crystal	symmetry	theory	remark	ΔE_mix vs. Ibam Ba2HgBi2 and Ibam Sr2HgBi2 [meV per atom]
Bi2HgSrBa	Ima2	DFT-PBE	doubtful: it includes the strain energy of another functional's geometry	7.843